DFT results

| formula | symmetry | case | theory | remark | result |
|---|---|---|---|---|---|
| rhombohedral barium titanium oxide | - | Fe_Ti defect, at the chemical-potential limit giving the lowest formation energy, Δμ(Fe) = -3.17 eV, Δμ(Ti) = -8.9 eV (elemental references) | r2SCAN with HSE06 band edges | not checked against measurements | formation energy with Fermi level at valence band top (charge +2) -1.39 eV; formation energy with Fermi level at valence band top (charge +1) -0.58 eV; formation energy with Fermi level at valence band top (charge 0) 0.81 eV; formation energy with Fermi level at valence band top (charge -1) 2.16 eV; formation energy with Fermi level at valence band top (charge -2) 5.06 eV; formation energy with Fermi level in mid gap 0.18 eV |
| ordered Ga0.75Al0.25P | #215 | bismuth dopant on an aluminum site, an ordered alloy, in the growth that favours it most, with chemical potentials relative to the elements of 0 eV for Bi and -1.49 eV for Al | r2SCAN with HSE06 band edges | not checked against measurements | formation energy with Fermi level at valence band top (charge +2) 0.41 eV; formation energy with Fermi level at valence band top (charge +1) 0.97 eV; formation energy with Fermi level at valence band top (charge 0) 2.17 eV; formation energy with Fermi level at valence band top (charge -2) 7.41 eV; formation energy with Fermi level in mid gap 2.11 eV |
| cubic boron monophosphide | - | Ca_B defect, at the chemical-potential limit giving the lowest formation energy, Δμ(Ca) = -1.84 eV, Δμ(B) = -0.26 eV (elemental references) | r2SCAN with HSE06 band edges | not converged with the cell's size; not checked against measurements | formation energy with Fermi level at valence band top (charge +1) 6.36 eV; formation energy with Fermi level at valence band top (charge 0) 7.28 eV; formation energy with Fermi level at valence band top (charge -1) 8.82 eV; formation energy with Fermi level in mid gap 7.28 eV |
| ferroelectric LN | R3c, No. 161 | Ir_Nb defect, at the chemical-potential limit giving the lowest formation energy, Δμ(Ir) = -0.66 eV, Δμ(Nb) = -7.72 eV (elemental references) | r2SCAN with HSE06 band edges | not checked against measurements | formation energy with Fermi level at valence band top (charge +4) -4.64 eV; formation energy with Fermi level at valence band top (charge +3) -3.64 eV; formation energy with Fermi level at valence band top (charge +2) -2.52 eV; formation energy with Fermi level at valence band top (charge +1) -1.18 eV; formation energy with Fermi level at valence band top (charge 0) 1.29 eV; formation energy with Fermi level at valence band top (charge -1) 4.06 eV |
| sinoite (disilicon dinitride oxide) | - | B_O defect, at the chemical-potential limit giving the lowest formation energy, Δμ(B) = -0.51 eV, Δμ(O) = -4.66 eV (elemental references) | r2SCAN with HSE06 band edges | an unsure finite-size correction; not checked against measurements | formation energy with Fermi level at valence band top (charge +4) 1.41 eV |
| BiSbTe3 | P2/m, No. 10 | Ge_Sb defect, ordered alloy, under the most favorable growth conditions for the defect, Δμ_Ge = -0.26 eV and Δμ_Sb = -0.33 eV relative to the elemental phases | r2SCAN+rVV10 with HSE06 band edges | an unsure finite-size correction; not checked against measurements | formation energy with Fermi level at valence band top (charge -1) 0.42 eV; formation energy with Fermi level in mid gap 0.12 eV |